First-principles data

baddeleyite (ZrO2), Hf–F defect pair (Hf_Zr–F_O), charge 0, spin 1/2, on the O site with 3 Zr at a mean 2.09 Å, about C1 symmetry, nucleus: Zr with 6 O at 2.12 to 2.26 Å and 1 F at 2.23 Å, with the most spin; r2SCAN on HSE06 geometries (remark: hardly checked against measurements for such a metal; much of the isotropic part may be the PAW potential's error; the isotropic part is numerically unsure by about 3 MHz; the orbital term is left out, and may be large; the isotropic part lacks core polarization; in a test radical the isotropic part was over 25% off the all-electron value); a_iso(⁹¹Zr): 67.0 MHz
ordered Hf0.5Zr0.5O2 (Pc), Sc–La defect pair (Sc_Hf–La_Zr), polar orthorhombic phase, Hf and Zr in alternate (001) planes, charge -1, spin 1/2, about C1 symmetry, nucleus: Zr with 7 O at 2.03 to 2.28 Å, 2.09 Å from the atom with the most spin; DD-PBE0 on HSE06 geometries (remark: this charge is never the stable one; the isotropic part is numerically unsure by about 3 MHz; the isotropic part lacks core polarization); a_iso(⁹¹Zr): 14.2 MHz
alpha-Al2O3 (R-3c), Zr–Ca defect pair (Zr_Al–Ca_Al), charge +2, spin 1, about C1 symmetry, nucleus: Zr with 6 O at 2.00 to 2.10 Å, part of the defect, 5.35 Å from the atom with the most spin; r2SCAN on HSE06 geometries (remark: the isotropic part is numerically unsure by about 3 MHz; the isotropic part lacks core polarization; in a test radical the isotropic part was over 25% off the all-electron value); a_iso(⁹¹Zr): 0.21 MHz